Relaxed structures from a DFT study of a Ga vacancy near the interface of Si3N4 on the polar faces of Al0.25Ga0.75N

They can include metastable forms and reference structures, such as a clean host or a free molecule. Learned potentials proposed many of the starting structures, and made any amorphous part.

A periodic cell (Al40Ga109H42N292Si100, charge +1, net moment 4 μB), relaxed in HSE06:
583
Lattice="11.0371 11.4701 0 -11.9201 11.4701 0 -0.3003 -0.2072 23.7841" pbc="T T T"
H -4.178 10.314 0.017
H 7.267 10.322 0.013
N 9.756 12.669 0.436
N 0.04 6.639 0.526
N -1.727 12.676 0.472
N -0.405 18.104 0.531
N -2.305 4.411 0.672
N -2.75 15.88 0.675
N 0.748 3.547 0.809
N 2.122 8.907 0.841
N -0.917 9.687 0.822
N -7.187 11.075 0.761
N 4.303 11.079 0.766
N -4.937 13.452 0.807
N 6.545 13.452 0.797
N -8.103 14.187 0.822
N 3.388 14.186 0.827
N 0.307 14.995 0.832
N -5.837 16.498 0.761
N 5.649 16.498 0.76
N 1.694 20.364 0.785
N -1.377 21.148 0.77
N -3.173 7.375 0.914
N -6.232 8.041 0.911
N 5.241 8.046 0.91
N -3.622 18.843 0.912
N 3.098 5.814 0.964
N -4.01 10.422 1.004
N 7.464 10.424 0.997
N 1.192 11.891 0.954
N 2.661 17.274 0.959
N -10.306 11.895 1.157
Ga -3.178 13.969 1.238
Ga 8.29 13.979 1.234
Al 0.35 1.736 1.315
Ga -1.339 7.866 1.326
Al -2.227 10.975 1.314
Al 9.244 10.972 1.292
Ga -1.788 19.323 1.322
Ga 2.572 4.105 1.442
Ga -0.531 4.89 1.385
Ga -3.647 5.577 1.436
Ga 1.785 7.061 1.369
Al 0.837 10.195 1.42
Ga -5.382 11.743 1.418
Ga 6.089 11.747 1.418
Ga -8.527 12.375 1.444
Ga 2.919 12.366 1.43
Al -0.039 13.152 1.352
Ga -6.237 14.668 1.393
Ga 5.24 14.664 1.39
Ga -0.972 16.341 1.389
Ga -4.09 17.043 1.436
Al 4.325 17.735 1.449
Ga 1.346 18.515 1.358
Al 0.374 21.594 1.366
Al 4.763 6.275 1.45
Ga -4.488 8.631 1.542
Ga 6.984 8.634 1.537
Ga -7.578 9.323 1.478
Ga 3.898 9.335 1.491
Ga 2.135 15.562 1.451
N 0.139 1.966 3.16
N -2.248 10.941 3.232
N 9.222 10.936 3.219
N -3.13 13.987 3.25
N 8.333 13.99 3.247
N 0.362 21.276 3.21
N -0.52 4.87 3.302
N -1.378 7.851 3.288
N 0.862 10.08 3.327
N -8.164 12.494 3.32
N -0.086 13.229 3.269
N -0.958 16.318 3.304
N -1.828 19.306 3.285
N 2.575 4.066 3.397
N -3.652 5.549 3.361
N 4.827 6.334 3.372
N 1.732 7.121 3.368
N -4.526 8.613 3.45
N 6.946 8.614 3.446
N -7.571 9.309 3.411
N 3.897 9.324 3.417
N -5.38 11.67 3.37
N 6.081 11.676 3.366
N 3.051 12.425 3.378
N -6.251 14.805 3.355
N 5.214 14.793 3.351
N 2.132 15.519 3.399
N -4.094 17.019 3.36
N 4.388 17.794 3.37
N 1.296 18.566 3.36
Ga -2.278 4.29 3.946
Al 3.043 5.847 3.916
Ga -0.929 9.653 3.93
Ga 1.244 11.921 3.913
Ga -1.821 12.716 3.94
Ga -4.919 13.485 3.926
Ga 6.54 13.484 3.925
Ga -2.718 15.758 3.947
Al 2.607 17.284 3.915
Ga -1.412 21.119 3.934
Ga 0.814 3.576 3.979
Ga -0.035 6.628 3.992
Ga -3.143 7.341 3.976
Al -6.248 8.063 4.013
Al 5.214 8.084 4.012
Al 2.139 8.861 3.996
Ga -4.007 10.429 3.971
Ga 7.439 10.432 3.965
Ga 4.34 11.145 4.033
Ga 9.608 12.69 3.955
Ga 3.458 14.222 3.986
Ga -8.009 14.289 4.016
Ga 0.36 14.991 3.962
Al -5.826 16.539 3.974
Al 5.65 16.522 3.972
Ga -0.477 18.076 3.986
Ga -3.597 18.809 3.974
Al 1.742 20.282 4.01
Ga -7.09 11.086 4.064
N 3 5.843 5.845
N 2.562 17.308 5.843
N -1.385 1.224 5.893
N 0.778 3.555 5.919
N -2.224 4.299 5.897
N -0.03 6.563 5.94
N -3.14 7.359 5.911
N -6.283 8.127 5.891
N 5.194 8.131 5.891
N -9.304 8.843 5.898
N 2.166 8.853 5.896
N -0.94 9.652 5.88
N -4.048 10.452 5.92
N 7.427 10.456 5.917
N 1.254 11.932 5.888
N -1.822 12.698 5.892
N -4.931 13.428 5.899
N 6.545 13.427 5.897
N -8.019 14.233 5.939
N 3.454 14.219 5.927
N 0.334 15.015 5.916
N -2.668 15.771 5.897
N -5.81 16.518 5.858
N 5.669 16.511 5.856
N -0.471 18.03 5.936
N -3.585 18.832 5.909
N -1.384 21.121 5.875
N -7.095 11.119 5.996
N 4.37 11.129 5.983
N -10.21 11.931 6.165
Ga -2.727 2.503 6.514
Ga 2.572 4.062 6.54
Al -0.5 4.814 6.526
Ga -3.604 5.558 6.498
Ga -6.701 6.314 6.516
Ga 4.775 6.324 6.517
Al 1.724 7.098 6.492
Ga -1.365 7.878 6.536
Ga -4.497 8.641 6.508
Ga 6.975 8.644 6.506
Al -7.574 9.354 6.542
Al 3.896 9.366 6.524
Ga 0.834 10.148 6.548
Ga -2.26 10.917 6.546
Al -5.351 11.682 6.54
Al 6.106 11.682 6.532
Ga -3.153 13.969 6.513
Ga -6.235 14.739 6.541
Ga 5.225 14.728 6.533
Ga 2.128 15.516 6.521
Al -0.936 16.27 6.521
Ga -4.043 17.029 6.499
Al 1.284 18.547 6.493
Ga -1.811 19.335 6.532
Ga 0.347 1.779 6.571
Ga 9.209 10.913 6.554
Ga 3.012 12.433 6.563
Ga -8.395 12.453 6.589
Ga -0.054 13.208 6.556
Ga 0.382 21.556 6.564
N -0.485 4.79 8.418
N -3.65 5.552 8.431
N 1.728 7.094 8.38
N -4.531 8.625 8.449
N 6.947 8.626 8.447
N -7.553 9.325 8.422
N 3.924 9.328 8.412
N -5.378 11.685 8.439
N 6.098 11.685 8.434
N -0.927 16.26 8.416
N -4.091 17.024 8.432
N 1.287 18.562 8.38
N 0.413 1.706 8.535
N -2.721 2.5 8.452
N 2.613 4.008 8.49
N -6.65 6.312 8.473
N 4.828 6.314 8.474
N -1.372 7.911 8.475
N -10.632 10.178 8.529
N 0.847 10.19 8.518
N -2.265 10.914 8.495
N 9.214 10.912 8.497
N -8.481 12.472 8.542
N 2.983 12.47 8.523
N -0.023 13.17 8.525
N -3.161 13.972 8.453
N -6.285 14.755 8.493
N 5.191 14.753 8.489
N 2.171 15.476 8.48
N -1.813 19.38 8.471
Ga -2.279 4.31 9.031
Ga -0.037 6.605 9.028
Ga -3.163 7.357 9.019
Al -6.251 8.083 9.035
Al 5.224 8.09 9.03
Ga -2.719 15.779 9.03
Ga -0.479 18.07 9.027
Ga -3.606 18.829 9.018
Ga -1.398 1.233 9.118
Ga 0.844 3.523 9.144
Al -5.37 5.03 9.053
Ga 3.024 5.82 9.097
Ga -9.318 8.846 9.122
Ga 2.156 8.858 9.11
Ga -4.046 10.405 9.091
Ga 7.425 10.407 9.09
Ga -7.155 11.126 9.081
Ga 4.311 11.132 9.065
Ga -1.83 12.705 9.11
Ga -4.935 13.469 9.098
Ga 6.538 13.467 9.094
Al -8.015 14.236 9.117
Al 3.457 14.226 9.103
Ga 0.403 14.984 9.131
Al -5.81 16.505 9.056
Ga 2.583 17.279 9.093
Ga -0.916 9.694 9.194
Al -10.2 11.921 9.165
Al 1.277 11.923 9.167
Ga -1.365 21.158 9.203
N -5.349 4.997 10.944
N -0.017 6.639 10.95
N -3.135 7.378 10.925
N -6.266 8.081 10.919
N 5.212 8.083 10.916
N -5.791 16.469 10.947
N -0.459 18.11 10.948
N -3.576 18.85 10.924
N -2.282 4.311 10.952
N 2.965 5.841 11.04
N 7.431 10.409 11.05
N -7.21 11.043 11.013
N 4.267 11.045 11.003
N -8.015 14.235 11.01
N 3.462 14.233 11.001
N -2.723 15.781 10.952
N 2.524 17.309 11.037
N -1.411 1.293 11.055
N 0.821 3.495 11.132
N -9.299 8.802 11.082
N 2.178 8.805 11.076
N -4.047 10.409 11.052
N -10.233 11.919 11.084
N 1.246 11.92 11.087
N -1.851 12.763 11.051
N -4.881 13.449 11.065
N 6.597 13.449 11.061
N 0.379 14.965 11.125
N -0.921 9.753 11.21
N -1.364 21.222 11.213
Ga -0.511 4.865 11.531
Ga -0.951 16.332 11.528
Al 0.355 1.705 11.648
Al -2.693 2.578 11.58
Ga -3.617 5.617 11.584
Ga -6.695 6.267 11.56
Ga 4.784 6.27 11.561
Ga -1.381 7.898 11.605
Ga -4.494 8.592 11.568
Ga 6.983 8.593 11.566
Al -7.55 9.26 11.609
Al 3.927 9.263 11.602
Ga -5.451 11.637 11.6
Ga 6.023 11.636 11.594
Al -0.087 13.176 11.646
Al -3.131 14.047 11.579
Ga -6.248 14.698 11.637
Ga 5.227 14.696 11.631
Ga -4.057 17.088 11.583
Ga -1.822 19.365 11.607
Al 1.669 7.072 11.678
Ga -8.446 12.434 11.709
Ga 3.034 12.434 11.705
Al 1.227 18.537 11.679
Ga 2.605 4.058 11.789
Ga -2.345 11.026 11.758
Ga 9.129 11.025 11.764
Ga 2.163 15.524 11.783
Ga -10.535 10.114 11.869
Ga 0.943 10.116 11.867
H 0.241 1.498 13.225
H -0.204 12.977 13.224
H -8.229 12.585 13.29
H 3.265 12.589 13.286
N -2.536 2.944 13.384
N -5.823 11.498 13.431
N 5.654 11.494 13.426
N -2.977 14.414 13.384
N -0.683 5.197 13.455
N -3.402 5.765 13.496
N -6.469 6.099 13.456
N 5.009 6.101 13.456
N 1.387 7.155 13.548
N -1.493 7.81 13.495
N -4.504 8.273 13.453
N 6.975 8.273 13.451
N -1.124 16.667 13.453
N -3.844 17.235 13.496
N 0.945 18.625 13.549
N -1.935 19.28 13.497
N -7.424 8.684 13.556
N 4.053 8.686 13.553
N 2.95 4.279 13.662
N -6.347 14.608 13.737
N 5.129 14.607 13.733
N 2.506 15.748 13.658
N -9.906 9.831 13.812
N 1.57 9.832 13.813
N -2.899 11.474 13.808
N 8.579 11.473 13.807
H -0.019 4.533 13.879
Si -2.327 4.564 13.931
H -7.218 9.616 13.95
H 4.259 9.618 13.944
H 6.099 14.862 13.947
Si -2.768 16.034 13.93
H -0.46 16.003 13.878
Si -3.088 7.407 14.008
Si -5.993 7.609 14.043
Si 5.484 7.612 14.042
H -5.378 14.864 13.953
Si -3.531 18.876 14.008
Si -0.22 6.839 14.115
Si -0.661 18.307 14.116
Si -7.371 16.122 14.219
Si 4.106 16.12 14.217
H 0.453 2.649 14.306
Si 2.378 8.347 14.313
H 0.009 14.119 14.308
Si 1.937 19.814 14.314
H -2.16 10.983 14.361
H 9.317 10.982 14.362
Si -4.521 11.195 14.492
Si 6.955 11.194 14.489
Si -6.303 12.826 14.463
Si 5.169 12.823 14.456
Si -3.075 13.197 14.569
Si 8.4 13.196 14.568
N 0.555 3.389 15.009
N 0.113 14.861 15.009
Si 2.174 3.906 15.127
Si -10.579 10.606 15.108
Si 0.897 10.606 15.108
Si 1.731 15.377 15.125
N -4.653 12.861 15.157
N 6.822 12.859 15.152
N -10.39 12.277 15.379
N 1.086 12.278 15.379
N -0.806 10.655 15.53
N -1.245 22.125 15.525
N -2.275 4.315 15.598
N -2.716 15.786 15.597
N -3.02 7.855 15.713
N -8.55 14.217 15.71
N 2.927 14.217 15.707
N -3.463 19.323 15.713
N -1.376 1.839 15.764
N -5.794 7.656 15.754
N 5.682 7.656 15.752
N -4.893 10.181 15.789
N 6.585 10.181 15.788
N -7.258 11.95 15.773
N 4.218 11.948 15.769
N -1.818 13.31 15.768
N -0.392 6.789 15.866
N 4.256 16.31 15.948
N -0.834 18.257 15.866
Si -0.861 3.459 16.024
N -8.674 8.049 16.005
N 2.803 8.049 16.005
Si -1.303 14.931 16.026
N -7.222 16.31 15.951
Si -0.094 0.81 16.13
Si -0.536 12.281 16.135
Si -8.894 12.656 16.144
Si 2.583 12.656 16.143
H -2.439 5.105 16.205
H -2.882 16.575 16.205
N 1.942 5.255 16.255
Si -4.448 8.591 16.289
Si 7.028 8.591 16.288
N 1.499 16.726 16.253
Si -1.678 7.584 16.747
Si -7.11 7.933 16.746
Si 4.367 7.935 16.745
N -10.199 10.023 16.745
N 1.28 10.025 16.746
Si -2.121 19.051 16.746
Si -6.212 10.869 16.777
Si 5.265 10.871 16.775
Si -7.389 14.82 16.845
Si 4.088 14.82 16.843
H -5.508 13.532 16.929
H 5.969 13.532 16.927
Si 0.486 5.753 17.004
Si 0.044 17.221 17.005
Si 3.435 5.4 17.056
Si -0.369 10.201 17.148
Si 2.992 16.869 17.055
Si -0.812 21.669 17.143
Si -8.973 9.163 17.441
Si 2.505 9.166 17.443
N -7.241 9.58 17.377
N 4.237 9.581 17.376
N -0.413 4.216 17.467
N -0.857 15.687 17.469
N -6.234 13.836 17.584
N 5.244 13.836 17.581
H -4.674 6.057 17.697
H -5.117 17.524 17.7
N -1.183 8.917 17.787
N -9.332 12.832 17.789
N 2.147 12.833 17.787
N -1.626 20.386 17.783
N -0.147 0.315 17.854
N -2.082 6.434 17.941
N -0.589 11.786 17.859
N -2.524 17.903 17.942
N 4.048 6.709 17.951
N -4.402 8.772 18.005
N 7.074 8.771 18.003
N -5.08 11.595 18.032
N 6.396 11.596 18.03
N 3.605 18.178 17.951
N 3.493 4.012 18.064
N 3.05 15.483 18.061
H -9.899 12.098 18.185
H 1.584 12.098 18.188
N 0.598 6.751 18.438
N 0.156 18.219 18.438
H -3.17 13.615 18.506
H 8.297 13.62 18.513
Si -3.552 5.999 18.649
Si -4.114 10.364 18.729
Si 7.36 10.364 18.726
Si -3.994 17.467 18.651
Si -9.25 14.206 18.795
Si 2.228 14.207 18.795
Si -1.423 3.896 18.901
Si -1.862 15.364 18.906
N -1.835 2.214 18.969
Si -6.015 12.754 19.009
Si 5.458 12.756 19.008
N -2.274 13.683 18.977
N -3.128 4.435 19.198
Si -0.916 6.519 19.225
N -9.373 8.847 19.179
N 2.105 8.851 19.181
N -3.569 15.905 19.202
Si -1.357 17.986 19.225
Si -1.124 0.687 19.26
N 8.97 10.675 19.345
Si -1.559 12.158 19.273
N -2.506 10.676 19.352
Si -1.374 9.302 19.485
Si -1.819 20.77 19.48
Si -4.982 8.129 19.566
Si 6.494 8.128 19.564
Si 4.267 6.285 19.669
Si 3.826 17.754 19.669
N 1.299 3.036 19.829
Si 1.598 7.273 19.781
N -6.944 11.412 19.812
N 4.534 11.411 19.81
N 0.855 14.506 19.824
Si 1.156 18.738 19.782
N -0.552 4.983 19.929
N -0.993 16.453 19.934
N -8.117 13.771 19.988
N 3.368 13.771 19.98
N -6.503 16.382 20.031
N 4.977 16.382 20.029
N 2.557 5.867 20.12
N -3.985 6.866 20.101
N -6.589 7.931 20.118
N 4.888 7.93 20.119
N 2.116 17.336 20.126
N -4.428 18.337 20.102
N -1.586 7.78 20.169
N -4.844 9.758 20.168
N 6.633 9.756 20.166
N -5.53 13.959 20.227
N 5.951 13.96 20.225
N -2.027 19.249 20.167
Si -4.38 4.061 20.29
Si -4.821 15.529 20.293
N -0.03 9.894 20.437
Si -9.766 10.063 20.413
Si 1.714 10.068 20.42
N -9.789 11.79 20.355
N 1.693 11.794 20.358
N -0.473 21.363 20.431
Si 1.123 4.669 20.455
Si 0.681 16.133 20.465
Si -6.698 9.743 20.645
Si 4.778 9.745 20.647
Si -8.157 12.205 20.648
Si -7.031 14.843 20.608
Si 4.448 14.843 20.61
Si 3.326 12.208 20.651
Si 1.118 1.6 20.893
Si 0.683 13.075 20.903
H -0.832 22.178 20.94
N -0.5 0.938 20.984
H -0.388 10.706 20.953
N -0.935 12.41 20.997
Si -2.791 7.38 21.316
H 0.148 8.229 21.346
Si -3.233 18.851 21.315
H -0.3 19.694 21.344
N 0.694 7.369 21.396
N 0.25 18.838 21.398
N -8.344 9.891 21.513
N 3.137 9.892 21.516
Si -4.219 10.094 21.764
Si 7.256 10.096 21.76
N -4.137 4.329 22.03
N -3.55 11.749 22.017
N 7.919 11.756 21.999
N -4.58 15.797 22.034
N 0.777 4.834 22.17
N -1.936 6.034 22.21
N -3.284 8.745 22.177
N 8.201 8.752 22.174
N 0.328 16.302 22.181
N -2.382 17.505 22.213
Si -1.683 1.263 22.345
N -5.951 10.151 22.252
N 5.528 10.152 22.252
H -4.358 12.303 22.317
H 7.108 12.31 22.292
N -7.871 12.408 22.332
N 3.622 12.414 22.329
N -7.421 15.115 22.267
N 4.062 15.118 22.267
N 1.641 2.269 22.407
N -1.381 3.041 22.366
H -6.02 6.146 22.394
H 5.449 6.142 22.393
Si -2.112 12.728 22.37
N 1.221 13.77 22.393
N -1.818 14.508 22.381
Si -0.169 6.244 22.483
Si -0.616 17.711 22.485
Si -2.528 4.413 22.679
Si -2.968 15.878 22.684
Si -7.43 10.826 22.792
Si 4.047 10.831 22.799
Si -6.165 16.224 22.787
Si 5.316 16.224 22.787
Si 0.354 3.359 22.872
Si -8.506 13.885 22.884
Si 2.975 13.885 22.889
Si -0.078 14.822 22.891
H -1.795 20.894 23.537
H 1.89 8.69 23.605
H -1.262 9.464 23.584
H 1.495 20.106 23.552
H -3.527 7.334 23.689
H -6.498 7.88 23.676
H 4.97 7.891 23.675
H -3.977 18.797 23.686
